Simulation summary

| Formula | Space group | System | Method | Remark | E_surf [J/m^2] |
|---|---|---|---|---|---|
| Nb2WTiC4 | R3m | (11-20) surface, film 7.7 angstroms in thickness | r2SCAN+D3(BJ) | doubtful: it includes the strain energy of another functional's geometry | 3.65 |
| TaNiGe | Pnma | (100) surface, 9.3 Å film | GGA-PBEsol | - | 2.92 |
| CsCuF3 | I4/mcm | (100) surface, 9.7 Å film | GGA-PBEsol | - | 0.23 |
| GaAl2C | P6_3/mmc | (10-10) surface, film 10.6 angstroms in thickness | HSE | doubtful: it includes the strain energy of another functional's geometry | 1.53 |
| CeCuOS | P4/nmm | (100) surface, film 3.8 angstroms in thickness | HSE | doubtful: it includes the strain energy of another functional's geometry | 0.72 |
| Mg3Ag2Ga4Al2 | P-3m1 | (10-10) surface, 7.6 Å film | vdW-DF-cx | doubtful: it includes the strain energy of another functional's geometry | 1.19 |
| Ti7Co6 | R-3m | (10-11) surface, 12.5 Å film | MACE-MPA-0 (machine-learned potential) | - | 2.33 |
| ScGe | Pnma | (001) surface, film 5.4 angstroms in thickness | GGA-PBEsol | - | 1.72 |
| ScRhPtIn | I-4m2 | (100) surface, film 12.8 angstroms in thickness | mBEEF | doubtful: it includes the strain energy of another functional's geometry | 1.51 |
| LaYRuCu | F-43m | (110) surface, film 9.8 angstroms in thickness | GGA-PBEsol | - | 0.98 |
| Ti4SnC2P | P-6m2 | (11-20) surface, film 4.7 angstroms in thickness | LDA | doubtful: it includes the strain energy of another functional's geometry | 2.58 |
| Mn2Rh3Sb | P-3m1 | (11-20) surface, film 8.7 angstroms in thickness | HSE | doubtful: it includes the strain energy of another functional's geometry | 1.58 |
| ZrRuIn | Cmcm | (001) surface, 11.0 Å film | PET-OMat-S (machine-learned potential) | - | 1.36 |
| PtB | I4/mmm | (100) surface, film 5.7 angstroms in thickness | HSE | doubtful: it includes the strain energy of another functional's geometry | 2.09 |
| Mn4ZnGaC2 | P-6m2 | (11-20) surface, 4.3 Å film | PET-OMat-S (machine-learned potential) | - | 1.97 |
| AgCu4 | P4/nmm | (110) surface, 7.6 Å film | HSE12s | doubtful: it includes the strain energy of another functional's geometry | 1.10 |
| Cs2NiH4 | I4/mmm | (100) surface, 6.1 Å film | GGA-PBEsol | - | 0.17 |
| PdCu4Zn5 | P4/mmm | (110) surface, film 6.3 angstroms in thickness | r2SCAN+D3(BJ) | doubtful: it includes the strain energy of another functional's geometry | 1.71 |
| LaRhPF | P4/nmm | (100) surface, film 7.8 angstroms in thickness | r²SCAN | - | 1.11 |
| SnZnGe2O6 | C2/c | (010) surface, film 10.2 angstroms in thickness | rev-vdW-DF2 | doubtful: it includes the strain energy of another functional's geometry | 0.53 |
| Nb3VGa2C2 | P3m1 | (11-20) surface, 4.6 Å film | GGA-PBEsol | - | 2.66 |
| Ni8ZnSi2 | Immm | (001) surface, 15.8 Å film | PET-OMAD-S (machine-learned potential) | - | 2.49 |
| Pb4SnSe4Te | Cm | (010) surface, film 6.5 angstroms in thickness | HSE12s | doubtful: it includes the strain energy of another functional's geometry | 0.40 |
| Ti5Te4 | I4/m | (110) surface, film 7.1 angstroms in thickness | r2SCAN+SOC | doubtful: it includes the strain energy of another functional's geometry | 0.39 |